Computed values

* hexagonal BaPd₃Sn₂ (112̄1) (No. 183), outermost layer Pd, subsurface Ba: r2SCAN electron work function 3.28 eV
* cubic TaH₂ (110) (No. 225), outermost layer TaH₂, subsurface TaH₂: r2SCAN electron work function 3.96 eV
* monoclinic NiTeF₂ (301̄) (No. 13), outermost layer F, subsurface NiTe: r2SCAN+rVV10 electron work function 4.77 eV
* AgPtTeO6 (C2/c), (001) surface, ending in Ag over 3 O: r2SCAN electron work function 4.92 eV
* tetragonal Pd₅InAs (100) (No. 123), outermost layer Pd₃As, subsurface Pd₂In: r2SCAN electron work function 4.87 eV
* half-Heusler TaCoSn (F-43m), (311) surface, ending in Sn over Ta: r2SCAN electron work function 4.20 eV
* MoSi2-type TaNi₂ (101), outermost layer Ni, subsurface Ta: r2SCAN electron work function 4.94 eV
* cubic Mg₅Pd₁₀Si₁₆ (110) (No. 216), outermost layer Si (out of 4 Si), subsurface Mg₃Pd₄Si₄: r2SCAN electron work function 4.68 eV
* tetragonal SrMg₄Ag₂ (110) (No. 136), outermost layer Ag (out of Mg₂Ag), subsurface 2 Mg (out of Mg₂Ag) and 2 Mg: r2SCAN electron work function 3.59 eV
* cubic Ca₄MgAu (100) (No. 216), outermost layer 4 Ca, subsurface Ca: r2SCAN electron work function 2.77 eV
* thiospinel CuZr₂S₄ (110), outermost layer 0.5 S (out of ZrS₂), subsurface CuZrS₂: r2SCAN electron work function 5.01 eV
* C40 VSi₂ (101̄0), outermost layer a half layer of V, subsurface 2 Si: r2SCAN electron work function 3.96 eV [lab value: VSi2 (P6222): work function = 3.2 eV (298 K)]